Simulation summary

PBEsol on r2SCAN geometries predicts that an Sn atom inserted into amorphous InGaZnO₄ (Fermi level at mid-gap) (remark: not checked against measurements; a learned potential made the glass) has an energetically favored charge state of 4 e. HSE06 gives Cl on O's site in amorphous In-Ga-Zn oxide (In:Ga:Zn = 2:1:2) (at an O site originally bonded to Zn at 2.03 Å, Zn at 2.08 Å, In at 2.11 Å, In at 2.25 Å, Fermi level at the conduction band minimum, against ½Cl2 and ½O2) (remark: a learned potential made the glass; not checked against measurements; one site in one model; includes a lasting rearrangement of the glass) an E_form, charge state +1 of 0.29 eV and an E_form, charge state -1 of 2.00 eV. DD-r2SCAN gives substitutional nickel on the gallium site (Ni_Ga) in gallium mononitride (GaN) (net spin 3 μB at charge 0 and 2 μB at charge -1) (remark: such values missed their lab check) a vertical PL energy, conduction band electron captured by the defect at q = 0 of 1.32 eV, a vertical defect-to-conduction-band transition energy, initial charge -1 of 2.45 eV, a vertical emission energy for recombination of a valence band hole with the defect in charge state -1 of 1.24 eV and a vertical optical ionization energy, hole to the valence band, initial charge state 0 of 2.37 eV. ωB97M(2)//PBE0-D3(BJ) predicts that the gas-phase reaction CoCp(CO)(OH2) → CoCp(OH2) + CO (remark: this method missed its lab check; a ground state's spin is unsure) has a bond dissociation enthalpy (BDE) at 298 K of 152.7 kJ/mol. r2SCAN+rVV10//rev-vdW-DF2 gives surface decomposition of SiF₄* to SiF₃* + F* on the Si termination of TiSi₂(111) in the C54 phase (remark: the same calculation in rev-vdW-DF2 missed its lab check; DFT didn't follow the whole path) a forward barrier Ea,fwd, referenced to the adsorbed reactant of 0.83 eV and a saddle-point energy with respect to the gaseous reactant of 0.60 eV. r2SCAN+rVV10 gives the etch step (*O)3Si(CH3) + HCl(g) → (*O)2SiCl(CH3) + *OH (HCl breaking the Si-O back bond) on a-SiO₂ with Si-CH₃ species at an areal density of 4.1 nm⁻² (at the Si that starts bonded to O at 1.61, O at 1.64, O at 1.66 and C at 1.84 Å, whose 1.66 Å bond breaks, 1.45 nm² cell) (remark: one patch of a glass that a learned potential made; one site of one small amorphous model) a Si-Cl distance at the transition state (a bond that the reaction forms) of 2.42 Å, a O-H distance at the transition state (a bond that the reaction forms) of 1.01 Å, a chlorine–hydrogen separation in the transition state for the bond that breaks of 1.91 Å and a silicon–oxygen separation in the transition state for the bond that breaks of 1.97 Å. transition-state theory on rev-vdW-DF2//r2SCAN+rVV10 predicts that tricarbonyl(cycloheptatriene)molybdenum adsorbed on a full inhibitor layer of (dimethylamino)trimethylsilane (bound by SiMe3(NMe2) → SiC5H14N* + ½ H2; 2.0 per nm²), less one molecule per cell, on W(110) (clean surface) (1.48 nm² cell, gas at 10 Pa) (remark: not checked against measurements; the adsorbed molecule has taken so much charge that it has all but reacted; with estimated vibrations) has a log10 of the equilibrium fractional coverage by the intact molecule at 250 °C, ignoring reactions of 0.0. r2SCAN-D4//ωB97X-D3(BJ) predicts that the fragmentation of an isolated SiCl₃(OSiH₃) molecule into SiCl₃⁻ and SiH₃O upon electron attachment (remark: not checked against measurements) has a 0 K thermochemical limit for the reaction of 2.74 eV. PBE0-D3(BJ) predicts that the gas-phase reaction Ti(NMe2)4(NHMe2) → Ti(NMe2)4 + HNMe2 (remark: a ligand is only loosely held) has a reactant Ti-N distance to the leaving group of 3.794 Å, a summed Wiberg-Mayer bond order to the departing ligand of 0.00, a net charge on the dissociating ligand in the undissociated reactant from Bader analysis of -0.01 e and an electronic dissociation energy to unrelaxed fragments of 32 kJ/mol. rev-vdW-DF2 gives the reaction cyclo[CH(SiCl2)CHCHCHCH]* → cyclo[CH(SiCl)CHCHCHCH]* + Cl* on Si-terminated TiSi(210) (axes b < c < a) (remark: this method missed its lab check) a forward barrier Ea,fwd, referenced to the adsorbed reactant of 0.12 eV. r²SCAN predicts that wurtzite Al₀.₆₇Sc₀.₃₃N with 8.33% Y on the cation sublattice ((0001) film at +1% biaxial strain, one quasi-random Al28Sc16Y4N48 cell) (remark: the same calculation in r2SCAN+rVV10 missed its lab check) has an ε∞ perpendicular to c of 5.20 and a high-frequency relative permittivity ε∞ along c of 5.42. harmonic transition-state theory on RPBE//rev-vdW-DF2 predicts that SiIOH* dissociation to SiOH* + I* over the Ru/Si-terminated CsCl-type RuSi(110) slab has a log10 of the forward rate constant in s⁻¹ at 200 °C of 10.9, a log10 of the forward rate constant in s⁻¹ at 300 °C of 11.2, a log10 of the forward rate constant in s⁻¹ at 400 °C of 11.4 and a log10 of the site-normalized backward rate constant in s⁻¹ at unit coverages, 300 °C of 8.7. DD-RSH-CAM predicts that substitutional fluorine on the arsenic site (F_As) in cubic boron monoarsenide (space group F4̄3m) has a max. stable charge state q of 1 e and a minimum stable charge state of -1 e. ωB97M-V//ωB97X-D3(BJ) predicts that the gas-phase dissociation MoMeCl⁻ → MoCl + CH3⁻ (remark: not checked against measurements) has a ΔE_diss(0 K) of 3.75 eV. ωB97M-V//ωB97X-D3(BJ) predicts that the gas-phase dissociative electron attachment e⁻ + Ir(Me-amd)(CO) → Ir(Me-amd)⁻ (rearranged) + CO (Me-amd: N,N'-dimethylacetamidinato) (remark: not checked against measurements; far from the other functionals; includes a large, rough spin-orbit shift) has a 0 K thermochemical limit for the reaction of 2.17 eV. r2SCAN-D4//PBE0-D3(BJ) gives the gas-phase reaction W(CO)5(py) → W(CO)4(py) + CO (py: pyridine) (remark: this method missed its lab check) a bond dissociation enthalpy (BDE) at 298 K of 189.1 kJ/mol. rev-vdW-DF2//r2SCAN+rVV10 gives the removal of one surface atom as RuBr4(g) on initially bare Ru(0001), after adsorbing 15.9 Br per nm² (0.76 nm² cell) (remark: not checked against measurements; a rebuilt layer, which a real surface needn't reach; an upper bound; r2SCAN+rVV10's magnetism here may be an artefact) a ΔE_rem (minimum over sites found, any ligands supplied by the surface) of 2.23 eV. ωB97M-V//ωB97X-D3(BJ) gives bond cleavage in isolated AsH(NH₂)⁻ giving AsH⁻ + NH₂ (remark: not checked against measurements) a ΔE_diss(0 K) of 2.49 eV. HSE06 gives polar orthorhombic (Pca21) ZrO2 with La on 6.25% of the cation sites, Ti on 3.12% of the cation sites and compensating vacancies on 1.56% of the O sites (stress-free, one quasi-random Zr29La2TiO63 cell) an εr^S (static, mean) of 27.1, an εa at fixed strain (static, long axis) of 22.5, a clamped static relative permittivity along b of 28.3 and a static relative permittivity εr along the polar c-axis at constant strain of 30.6. r2SCAN+rVV10 gives Y/Nb co-substituted Pca2₁ Hf₀.₅Zr₀.₅O₂ (Y on 12.5% of cation sites, Nb on 12.5% of cation sites) (stress-free, one quasi-random Hf12Zr12Y4Nb4O64 cell) (remark: not checked against measurements) a lattice constant a of 5.266 Å, a b-axis length of 5.058 Å and a lattice parameter c of 5.086 Å. ωB97M-V/SMD//B3LYP-D4 predicts that the aqueous cleavage of the Si-Sn bond of Si(OH)3-SnH3 (a cluster model of SiGeSn) by OH⁻ (3 further explicit waters, etchant at 1 mol/L, associative path) (remark: this method missed its lab check) has a Gibbs free energy barrier at 25 °C (largest rise from the reactants or any preceding minimum) of 50.0 kJ/mol, a log10(k_Eyring/s⁻¹) per bond at 25 °C with 1 mol/L etchant of 4.0 and a dilute-limit log k at 25 °C (k = second-order Eyring rate constant per bond in M⁻¹ s⁻¹) of 6.9. PBE0-D3(BJ) predicts that gaseous [Sn(NMe2)2]2 has a shortest Sn-N bond length (center to ligand) of 2.055 Å, an upper end of the range of central Sn to ligand N distances of 2.286 Å, an IAO atomic charge at the Sn centre of 0.68 e, a central-atom Sn charge from Bader charge analysis of 1.15 e and a distance between the two central atoms of 3.414 Å. LAK on r2SCAN geometries gives an O atom (bonded to 3 In; 2.69 Å from the defect) at an O vacancy (charge +2; the missing O was bonded to 4 In; nearest metals In at 2.1 Å, In at 2.4 Å, In at 2.5 Å, In at 2.6 Å and Zn at 3.7 Å) in amorphous mixed oxide of indium, gallium and zinc in the atomic proportions 5:1:3 (remark: such values missed their lab check; a learned potential made the glass) a ¹⁷O quadrupole coupling constant (C_Q) of 4.56 MHz. BEEF-vdW on rev-vdW-DF2 geometries gives an ordered monolayer of the phosphonic acid C11H25O4P (R-PO(OH)2 → RPO3H* + ½ H2, R = 11-hydroxyundecyl) on bare Co(0001) (3.81 molecules per nm², 1 per cell) (remark: not checked against measurements) an average reaction energy per adsorbate (uncoated surface and gas as reference, negative = favourable) of -1.73 eV and a work function of the bare surface of 5.14 eV. optB88-vdW//rev-vdW-DF2 gives the reaction Sc(MeCp)3(g) + 3/2 [AlI3]2(g) + 3 H2(g) → Al3Sc(s) + 3 cyclo[C(CH2)CHCHCHCH](g) + 9 HI(g) (remark: this method missed its lab check, putting depositions too far uphill) a reaction energy (electronic) of 15.78 eV, a thermodynamic driving force as ΔG of reaction at 200 °C, each gas at 1 bar of 10.41 eV, a thermodynamic driving force as ΔG of reaction at 300 °C, each gas at 1 bar of 9.46 eV and a thermodynamic driving force as ΔG of reaction at 400 °C, each gas at 1 bar of 8.52 eV. HSE06 gives Pca2_1 HfO₂ with 12.5 cat.% Al clustered on adjacent cation sites and compensating V_O on 3.12% of O sites (stress-free, Hf28Al4O62 cell) (remark: not checked against measurements) a calculated energy gap (counting any defect levels) of 5.59 eV. HSE06 (relaxed in HSE06) + transition-state theory with r2SCAN prefactors predicts that oxygen vacancy in amorphous In–Ga–Zn–O (In:Ga:Zn = 4:1:1) (174-atom sample no. 1) (remark: a learned potential made the glass; not checked against measurements) has a log D (base 10, D in cm²/s) for the +2 charge state at 100 °C of -18.5, a log D (base 10, D in cm²/s) for the +2 charge state at 200 °C of -14.9, a log D (base 10, D in cm²/s) for the +2 charge state at 300 °C of -12.6 and a log D (base 10, D in cm²/s) for the +2 charge state at 400 °C of -11.0. HSE06-D3(BJ) on r2SCAN+rVV10 geometries gives one HF molecule on free-standing monolayer 1H-WS2 with two S vacancies, one in each face and as close as they can be (remark: r2SCAN+rVV10 missed its lab check on the few such cases measured; the molecule can also react with the sheet) an adsorption energy E_ads in the physisorbed state (negative when bound) of -0.242 eV. rev-vdW-DF2//r2SCAN+rVV10 predicts that the reaction Cl(g) + H* → HCl(g) (abstraction by a radical) at a surface Si atom that is rebonded to a step on H-covered Si(001)-2×1 with rebonded SB steps (4.73 nm² cell) (remark: not checked against measurements; an electron probably moves on adsorption; the surface has already gained unpaired spins) has a pre-reaction adsorption energy, negative when bound of -1.94 eV. RPBE//rev-vdW-DF2 gives the reaction MoF2* + H* → MoF* + HF* on Mo(321) (remark: this method puts whole depositions too far uphill) a ΔEr (each adsorbed species calculated separately) of 1.22 eV. r2SCAN+rVV10 gives TiN(111), with a full layer of O in the places of the next N, after adsorbing 12.9 Cl per nm² (0.93 nm² cell) (remark: a rebuilt layer, which a real surface needn't reach) a q_Cl from Bader charge analysis, averaged over added Cl with 1 Ti in the first coordination shell of -0.50 e and a ⟨d(Cl–Ti)⟩ for added Cl bonded to 1 Ti of 2.190 Å. PBEsol gives Pca21-phase ZrO₂ with Ce on 12.5% of cation sites, the Ce dopants taking adjacent cation planes normal to the polar phase's c axis in succession (stress-free, Zr28Ce4O64 cell, uniform polarization reversal with oxygen crossing the cation planes, through Pbcm) (remark: not checked against measurements) an energy barrier for polarization reversal of 136.1 meV per formula unit, an energy of the switched state referenced to the as-built state, dopants staying on the same sites of -0.1 meV per formula unit and a ½ΔP on switching, c-axis component of 71.6 μC/cm².